{"compound": "amorphous In-Zn oxide (In:Zn = 1:3)", "system": "O atom (bonded to 1 In and 3 Zn; 2.87 Å from the defect) at an O vacancy (charge +2; the missing O was bonded to 2 In and 2 Zn; nearest metals In at 2.1 Å, Zn at 2.6 Å, Zn at 2.6 Å, In at 2.7 Å and Zn at 3.2 Å)", "method": "r²SCAN", "remark": "not checked against measurements; a learned potential made the glass; includes a lasting rearrangement of the glass; without the cell's charged background, about 0.2 eV higher per unit of positive charge; with the core hole its sign may differ", "initial-state oxygen 1s core-electron binding energy minus its mean value in the film without defects [eV]": -0.30, "initial-state O 1s core-level binding energy shift relative to the same atom in the defect-free structure [eV]": -0.10}
{"compound": "gas-phase dissociative ionization e⁻ + InMe2(CH2Ph) → InMe(CH2Ph)⁺ + CH3 + 2 e⁻", "method": "ωB97M-V//ωB97X-D3(BJ)", "remark": "not checked against measurements", "0 K thermochemical threshold energy [eV]": 8.46}
{"compound": "single In atom on freestanding 1T-HfSe2 monolayer with two Se vacancies at nearest sites on opposite faces", "method": "rev-vdW-DF2 on r²SCAN+rVV10 geometries", "remark": "not checked against measurements; may not be converged; the empty opening is metastable", "trans-sheet penetration energy barrier measured from the as-landed position [eV]": 0.83}
{"compound": "the reaction NH3* + Cl* → NH2* + HCl* on Ni(111)", "method": "optB88-vdW//rev-vdW-DF2", "remark": "not checked against measurements", "ΔE_r (each adsorbed species calculated separately) [eV]": 1.69}
{"compound": "the reaction CHCO* → CH* + CO* on Ru(10-15)", "method": "rev-vdW-DF2", "C–C distance at the transition state (breaking bond) [Å]": 1.63, "modulus of the imaginary harmonic frequency of the transition structure on a rigid slab [1/cm]": 248, "net QTAIM charge on the adsorbate in the transition state [e]": -0.66, "zero-point vibrational energy correction to the forward reaction barrier [eV]": -0.04}
{"compound": "amorphous In-Ga-Zn oxide (In:Ga:Zn = 4:1:1)", "system": "In atom (with a share of the trapped electrons; neighbours O at 2.09, 2.18, 2.25 and 2.35 Å; nearest metal In at 2.94 Å; 1.82 Å from the defect) at an O vacancy (charge 0; the missing O was bonded to 2 In and 1 Ga; nearest metals In at 1.6 Å, In at 1.8 Å, Ga at 2.8 Å, In at 3.2 Å and In at 3.9 Å)", "method": "LAK on r²SCAN geometries", "remark": "such values missed their lab check, which had only other elements; a learned potential made the glass; includes a lasting rearrangement of the glass", "¹¹⁵In quadrupolar coupling constant C_Q [MHz]": -296, "electric field gradient asymmetry parameter": 0.22}
{"compound": "free pair of neutral oxygen and indium atoms", "system": "lowest-lying state found, central collision (b = 0), energy in the centre-of-mass frame", "method": "scalar-relativistic CCSD(T)", "remark": "not checked against measurements", "internuclear separation at closest approach for E = 1000 eV [Å]": 0.4638, "internuclear separation at closest approach for E = 3000 eV [Å]": 0.2995}
{"compound": "clean (111) surface of Pt", "system": "reaction RuCp2 → Ru(C5H5)* + C5H5* (dissociative adsorption), in-plane supercell area 1.07 nm²", "method": "r²SCAN+rVV10", "remark": "this method missed its lab check on barriers; a higher saddle may lie on the way; its electronic state is in doubt; the saddle covers only a later part of the step", "reaction barrier referenced to the starting point of the path [eV]": 0.39, "TS energy vs. separated reactants [eV]": -1.71, "E_a,rev [eV]": 0.96, "maximum uphill energy along the reaction pathway, from any state to any later one [eV]": 0.39}
{"compound": "Si-terminated tetragonal MoSi2(112) with subsurface interstitial O", "system": "4 O* per cell, areal density 4.8 nm⁻², weakest-binding one moved to its minimum-energy site in the first 2.15 Å under the surface, other O* staying adsorbed", "method": "r²SCAN+rVV10 on rescaled rev-vdW-DF2 geometries", "remark": "the same calculation in rev-vdW-DF2 missed its lab check on pure metals", "relative energy vs. surface O [eV]": 2.44}
{"compound": "ferroelectric LiNbO3", "space_group": "R3c", "system": "B_Li defect, μ_i = μ_i(pure element) for every species", "method": "rev-vdW-DF2 with HSE06 band edges", "remark": "not checked against measurements", "defect formation enthalpy with the Fermi energy at midgap [eV]": -0.39, "energetically most favorable charge state, Fermi level halfway between VBM and CBM [e]": 2}
{"compound": "a Si dangling bond (backed by two N and one O) near the interface of Si4O5N2 on Si(001)", "system": "4.1 Å into the amorphous Si4O5N2 from interface 1, total charge 0, reaction: Si-H → bare Si + H on a nearby anion", "method": "HISS", "remark": "one path at one site in one model; an end point may not be fully relaxed; more than one step, with one saddle converged; not checked against measurements", "E_a,rev [eV]": 1.59}
{"compound": "the gas-phase reaction ZnH(OSiMe3) → Zn + SiMe3(OH)", "method": "r²SCAN-D4//PBE0-D3(BJ)", "remark": "not checked against measurements", "ΔrH(298 K) [kJ mol⁻¹]": 69.5}
{"compound": "amorphous InGaZnO4", "system": "O atom (bonded to 1 In, 1 Ga and 2 Zn; to 2 In and 2 Zn without the defect; 1.90 Å from the defect) at an O vacancy (charge 0; the missing O was bonded to 2 In, 1 Ga and 1 Zn; nearest metals In at 1.9 Å, Zn at 2.0 Å, Ga at 2.0 Å, In at 2.1 Å and Zn at 3.3 Å)", "method": "r²SCAN", "remark": "not checked against measurements; a learned potential made the glass; with the core hole its sign may differ", "initial-state oxygen 1s core-electron binding energy minus its mean value in the film without defects [eV]": 0.13, "initial-state O 1s core-level binding energy shift relative to the same atom in the defect-free structure [eV]": 0.20}
{"compound": "(101)-oriented alpha-cristobalite SiO2 with 4.9 Q3 Si-OH surface sites per nm²", "system": "band of the bend of OH bonded to Si (the 2nd highest in wavenumber of 3 such; one mode per cell) at the reacting site after the step O-H* + HfCp(NMe2)3 → O-Hf(C5H5)(NMe2)2* + HNMe2, 1.6 nm² per periodic cell", "method": "PBEsol", "remark": "not checked against measurements; the product may have lower forms; rough, from few k-points", "sum of the two in-plane components of the infrared intensity per cell [km/mol]": 3.8}
{"compound": "CsCl-type RhAl(110) with one S adatom per surface cell", "system": "100 Å² surface supercell", "method": "r²SCAN + Boltzmann transport", "remark": "this method missed its lab check on pure metals; a wider cell would probably scatter more", "diffusivity of surface scattering, 1 - p (0 if perfectly specular)": 0.319, "dρ/d(1/t) per surface in the thick-film limit, averaged over transport directions [μΩ cm nm]": 9.03, "resistivity size-effect coefficient per surface, Δρ × t, thick-film limit, transport along [001] [μΩ cm nm]": 10.28, "resistivity size-effect coefficient per surface, Δρ × t, thick-film limit, transport along [1-10] [μΩ cm nm]": 7.84, "cross section for diffuse scattering per defect [Å²]": 21.8, "resistivity-thickness product increment from surface defects, per unit areal density (1 nm⁻²), referenced to the clean surface [μΩ cm nm]": 6.16}
{"compound": "the reactant complex of the gas-phase reaction Al(CH3CH(CH3)O)(CH3)2 + Si(OH)3(Si(OH)3) → Al(Si(OH)3)(CH3)2 + Si(OH)3(OCH(CH3)2)", "system": "singlet; second reactant: a molecular model of an oxygen vacancy, which is an Si-Si bond; surface modeled: silica", "method": "ωB97X-D3(BJ)", "d(Al–O) for the bond broken by the reaction [Å]": 1.78, "Mayer bond order for the aluminum–oxygen bond that undergoes cleavage in the reaction": 0.79, "scissile Si–Si bond distance [Å]": 2.32, "Si–Si Mayer bond order (breaking bond)": 0.88, "r_Al–Si (bond formed during the reaction) [Å]": 3.20, "aluminum-silicon bond order from Mayer analysis for the bond that the reaction forms": 0.00}